Simulation summary

compound & case & method & remark & result \\
\hline
clean AlN(10$\bar{1}$0) surface & reaction AsH3(g) → AsH2* + H* (dissociative adsorption; AsH2 goes to the Al atom and H to the N atom) at two bonded surface atoms (bare Al and bare N), 1.23 nm² cell & RPBE//r²SCAN+rVV10 & not checked against measurements & adsorption energy before reaction (negative if bound) -0.40 eV; reaction energy (from the separated reactants to the product) -1.63 eV \\
otherwise clean InN(10-10) & reaction H2O(g) + CH3* → OH* + CH4(g) (exchange with a surface group; the molecule's H atom bonds to the surface group's C atom, and the rest of the molecule stays on the surface) at a surface In atom, a neighbouring N bears H, 1.61 nm² cell & HSE06-D3(BJ)//r²SCAN+rVV10 & not checked against measurements & adsorption energy before reaction (negative if bound) -0.85 eV; reaction energy (from the separated reactants to the separated products) -0.52 eV; reaction energy (from the separated reactants to the adsorbed products, before desorption) -0.81 eV; desorption energy of the gaseous product 0.29 eV \\
(100) facet of LiF & ligand transfer F* + SiF2Cl2 → Cl* + SiF3Cl, which hands Cl to a top Li atom (originally bonded to 5 F), 1.18 nm² cell & r²SCAN+rVV10 & not checked against measurements & adsorption energy before reaction (negative if bound) -0.45 eV; reaction energy (from the separated reactants to the separated products) -0.27 eV; reaction energy (from the separated reactants to the adsorbed products, before desorption) -0.60 eV; desorption energy of the gaseous product 0.33 eV \\
CH$_{3}$-passivated Si(111) with one CH$_{3}$ per outermost Si atom & etch step (*Si)3Si(CH3) + HBr(g) → (*Si)2SiBr(CH3) + *SiH (HBr breaking the Si-Si back bond), 1.15 nm² cell & HSE06-D3(BJ)//r²SCAN+rVV10 & not checked against measurements & adsorption energy before reaction (negative if bound) -0.17 eV; reaction energy (from the separated reactants to the product) 1.08 eV \\
amorphous SiO2 with 4.1 OH per nm² & reaction (O)2SiHCl* + H2O → (O)2SiH(OH)* + HCl (co-reactant's ligand exchange; following O-H* + SiHCl3 → O-SiHCl2* + HCl and then O-H* + O-SiHCl2* → (O)2SiHCl* + HCl; the grafted Si is bonded to two O of the surface), 1.45 nm² cell & HSE06-D3(BJ)//r²SCAN+rVV10 with a CCSD(T) cluster correction & not checked against measurements; one patch of a glass that a learned potential made & adsorption energy before reaction (negative if bound) -0.54 eV; reaction energy (from the separated reactants to the separated products) -0.18 eV; reaction energy (from the separated reactants to the adsorbed products, before desorption) -0.47 eV; desorption energy of the gaseous product 0.29 eV \\
otherwise H-terminated Si$_{0.25}$Ge$_{0.75}$(001)-(2×1), coherently strained to Si (−3.0% strain) & reaction B2H6(g) → BH3* + BH3(g) (dissociative adsorption) at the two atoms of one dimer (bare Si and bare Si), 2.36 nm² cell & r²SCAN+rVV10 & not checked against measurements; one random arrangement of the alloy & adsorption energy before reaction (negative if bound) -0.29 eV; reaction energy (from the separated reactants to the separated products) -0.07 eV \\
hydroxylated bixbyite In2O3(111), with 3.4 bridging OH per nm² & reaction O-H* + Sn(tBu)(NMe2)3 → O-Sn(tBu)(NMe2)2* + HNMe2 (first ligand exchange), 1.78 nm² cell & r²SCAN+rVV10 & not checked against measurements & adsorption energy before reaction (negative if bound) -1.87 eV; reaction energy (from the separated reactants to the separated products) -1.07 eV; reaction energy (from the separated reactants to the separated products, at the best site found) -2.08 eV; reaction energy (from the separated reactants to the adsorbed products, before desorption) -1.91 eV; desorption energy of the gaseous product 0.84 eV \\
(10$\bar{1}$4) facet of NiCl$_{2}$ & ligand transfer Cl* + HBr → Br* + HCl, which hands Br to a top Ni atom (originally bonded to 5 Cl), 1.44 nm² cell & HSE06-D3(BJ)//r²SCAN+rVV10 & not checked against measurements & adsorption energy before reaction (negative if bound) -0.37 eV; reaction energy (from the separated reactants to the separated products) -0.17 eV; reaction energy (from the separated reactants to the adsorbed products, before desorption) 0.82 eV \\
chlorinated α-Al$_{2}$O$_{3}$(0001) surface: 5.1 terminal Cl per nm², 5.1 bridging OH per nm² & reaction O-H* + SiH2Cl2 → O-SiH2Cl* + HCl (first ligand exchange), 1.37 nm² cell & RPBE//r²SCAN+rVV10 & not checked against measurements & adsorption energy before reaction (negative if bound) 0.46 eV; reaction energy (from the separated reactants to the separated products) 2.52 eV; reaction energy (from the separated reactants to the separated products, at the best site found) 2.04 eV; reaction energy (from the separated reactants to the adsorbed products, before desorption) 2.81 eV; desorption energy of the gaseous product -0.29 eV \\
Cl-covered Ge(001)-2×1 & reaction SiH2(g) + Cl* → SiH2Cl* (insertion in a surface bond) at a surface Ge atom, 2.56 nm² cell & rev-vdW-DF2//r²SCAN+rVV10 & not checked against measurements; a structure isn't fully relaxed & adsorption energy before reaction (negative if bound) -1.25 eV \\
(2×1) phase of H-covered Ge(001) & reaction BCl3(g) + H* → BCl2* + HCl(g) (exchange with a surface group; the two bonds swap partners) at a surface Sn atom next to Ge, 2.56 nm² cell & r²SCAN+rVV10 & not checked against measurements & adsorption energy before reaction (negative if bound) -0.41 eV; reaction energy (from the separated reactants to the separated products) 0.60 eV; reaction energy (from the separated reactants to the adsorbed products, before desorption) 0.36 eV; desorption energy of the gaseous product 0.24 eV \\
fivefold-coordinated site on the α-AlF$_{3}$ (01$\bar{1}$2) surface & ligand transfer F* + SiCl3(CH3) → Cl* + SiFCl2(CH3), which hands Cl to a top Al atom (originally bonded to 5 F), 1.92 nm² cell & RPBE//r²SCAN+rVV10 & not checked against measurements & adsorption energy before reaction (negative if bound) 0.24 eV; reaction energy (from the separated reactants to the adsorbed products, before desorption) 0.80 eV \\
clean In$_{0.5}$Ga$_{0.5}$As(110) surface & etch step CH3F(g) → CH3 (on 1 As) + F (on 1 Ga) (CH3F breaking its C-F bond), 1.46 nm² cell & rev-vdW-DF2//r²SCAN+rVV10 & not checked against measurements; the alloy is an ordered stand-in & adsorption energy before reaction (negative if bound) -0.36 eV; reaction energy (from the separated reactants to the product) -1.36 eV \\
clean InAs(001) β2(2×4) & reaction H2O(g) → OH* + H* (dissociative adsorption) at the two atoms of one dimer (bare As and bare As), the dimer is a top one, 2.96 nm² cell & HSE06-D3(BJ)//r²SCAN+rVV10 & not checked against measurements; the adsorbed state is at another site & adsorption energy before reaction (negative if bound) -0.77 eV \\
β-Si3N4(0001) with 6.0 NH2 and 6.0 NH per nm² & reaction Ga-N-H* + SiH2I2 → Ga-N-SiH2I* + HI (next cycle's ligand exchange; following N-H* + GaMe3 → N-GaMe2* + CH4 and then N-GaMe2* + NH3 → N-GaMe(NH2)* + CH4 and then N-GaMe(NH2)* + NH3 → N-Ga(NH2)2* + CH4; the grafted Ga is bonded to one N and one NH2 of the surface), 1.50 nm² cell & rev-vdW-DF2//r²SCAN+rVV10 & not checked against measurements & adsorption energy before reaction (negative if bound) -1.56 eV; reaction energy (from the separated reactants to the separated products) -0.15 eV; reaction energy (from the separated reactants to the separated products, at the best site found) -0.31 eV; reaction energy (from the separated reactants to the adsorbed products, before desorption) -1.52 eV; desorption energy of the gaseous product 1.37 eV \\
clean AlAs(110) surface & reaction AsH2C(CH3)3(g) → AsH2* + C(CH3)3* (dissociative adsorption; AsH2 goes to the As atom and C(CH3)3 to the Al atom) at two bonded surface atoms (bare Al and bare As), 1.36 nm² cell & ωB97M-V//r²SCAN+rVV10 & not checked against measurements & adsorption energy before reaction (negative if bound) -1.21 eV; reaction energy (from the separated reactants to the product) -0.99 eV \\